Computed values

compound; system; functional; remark; A_iso(¹⁷⁷Hf) [MHz]; axial part (A∥ − A_iso)/2 of the ¹⁷⁷Hf hyperfine tensor [MHz]
monoclinic hafnium(IV) oxide; S-Y pair (SO–YHf), charge 0, spin 1/2, on the O site with 3 Hf at a mean 2.08 Å, about C1 symmetry, nucleus: Hf with 6 O at 2.07 to 2.19 Å and 1 S at 2.46 Å, 2.46 Å from the atom with the most spin; DD-PBE0 on HSE06 geometries; "this charge is never the stable one; the isotropic part lacks core polarization"; -13.2; -0.67